DFT results

unsupported (111) nanosheet comprising 5 cationic layers of orthorhombic Pca21-HfO2, polar axis c, with 2 × (O replaced by NH) on each face per 45 Å² cell by LDA on r²SCAN+rVV10 geometries (remark: not checked against measurements) → energy of the crystal that it was cut from relative to the bulk monoclinic (P21/c) phase 48.6 meV per cation
monoclinic IGZO in P2/m, No. 10, vacancy–vacancy complex (VZn–VZn), Ga and Zn ordered in rows, charge -1, spin 1/2, about C1 symmetry, nucleus: Ga with 4 O at 1.83 to 1.88 Å, 3.96 Å from the atom with the most spin by r²SCAN on HSE06 geometries (remark: the isotropic part lacks core polarization; in a test radical the isotropic part was over 25% off the all-electron value) → isotropic ⁶⁹Ga hyperfine coupling a 0.67 MHz, axial ⁶⁹Ga hyperfine coupling b (A∥ = a + 2b) 0.48 MHz
low quartz (silicon dioxide), H–Zr complex (H_{i}–Zr_{Si}), charge 0, spin 1/2, about C1 symmetry, nucleus: Zr with 4 O at 1.93 to 2.19 Å, part of the defect and with the most spin by PBEsol on HSE06 geometries (remark: hardly checked against measurements for such a metal; this charge is never the stable one; much of the isotropic part may be the PAW potential's error; the isotropic part is numerically unsure by about 3 MHz; the orbital term is left out, and may be large; the isotropic part lacks core polarization) → isotropic ⁹¹Zr hyperfine coupling a -329 MHz
Na on Sn's site in free-standing monolayer 1T-SnS2 by HSE06 hybrid DFT (remark: the same atoms are lower as another defect; such values missed their lab check) → transition level above valence band (0/-1) 1.60 eV, transition level below conduction band (0/-1) 0.92 eV, transition level relative to the vacuum level (0/-1) -5.84 eV
CH3CH(CH)NC(CH3)NCH(CH)CH3 adsorbed on Co(0001) by optB88-vdW//rev-vdW-DF2 (remark: the same calculation in rev-vdW-DF2 missed its lab check) → formation energy (against CH4(g), NH3(g) and H2(g)) 7.08 eV
mixed-dimer (2×4) reconstruction of clean InP(001), reaction Zn(C2H5)2(g) → ZnC2H5* + C2H5* (dissociative adsorption; ZnC2H5 goes to the P atom and C2H5 to the In atom) at the two atoms of one dimer (bare In and bare P), 2.77 nm² cell by r²SCAN+rVV10 → length of the new Zn-P bond in the product 2.22 Å, length of the new C-In bond in the product 2.19 Å
S at the Ge site of monolayer GeS in its puckered, phosphorene-type phase (free-standing) by dielectric-dependent range-separated hybrid r²SCAN (remark: a charge is only barely stable) → most stable charge with Fermi level in mid gap 0.00 e, highest stable charge 2 e, lowest stable charge -2 e
face-centered cubic rhodium metal, vacancy-mediated Re diffusion on the Rh sublattice, path: the lowest for long-range travel by RPBE (remark: a rival form or path lies close; the same calculation in PBEsol missed its lab check) → migration volume (positive if pressure raises the barrier) 3.1 Å³, slope of the migration barrier with tensile biaxial strain in the (111) plane (minimum over orientations) -89 meV/%, slope of the migration barrier with tensile biaxial strain in the (111) plane (maximum over orientations) -47 meV/%, slope of the migration barrier with tensile strain under uniaxial stress along [100] (minimum over orientations) -115 meV/%, slope of the migration barrier with tensile strain under uniaxial stress along [100] (maximum over orientations) 30 meV/%